First-principles data

the cerium magnesium protactinium oxide CeMgPa2O8 [I-4m2] was studied in r2SCAN, where its cell volume per atom equals 12.6 Å³/atom.
the lanthanum magnesium cobalt boride La2MgCo5B2 [P4/mbm] was studied in r2SCAN, where its cell volume per atom equals 14.1 Å³/atom.
Within r2SCAN, intermetallic Ba2IrPdAl4 [Amm2] is found to have a cell volume per atom of 24.4 Å³/atom.
Tl2AgPSe4 [I-4] was studied in r²SCAN+rVV10, where its cell volume per atom equals 27.8 Å³/atom.
Within r2SCAN, Y5Mg16Cu5 [Cmcm] is found to have a cell volume per atom of 21.9 Å³/atom.
Within r²SCAN+U, the actinium manganese indium oxide Ac2MnInO6 [C2/m] is found to have a cell volume per atom of 13.8 Å³/atom.
Within r2SCAN, intermetallic CaCoGa4 [Pmma] is found to have a cell volume per atom of 17.0 Å³/atom.
the cesium scandium telluride Cs2ScTe3 [Cmcm] was studied in r²SCAN+rVV10, where its cell volume per atom equals 42.8 Å³/atom.
Within r2SCAN, Cm5Tc2O12 [C2/m] is found to have a cell volume per atom of 14.1 Å³/atom.
Within r2SCAN, intermetallic WPd6Ga [P4/mmm] is found to have a cell volume per atom of 14.8 Å³/atom.
intermetallic PdAu2Ga4 [C2/m] was studied in r2SCAN, where its cell volume per atom equals 17.7 Å³/atom.
Within r²SCAN+rVV10, F [Cmce] is found to have a cell volume per atom of 13.0 Å³/atom.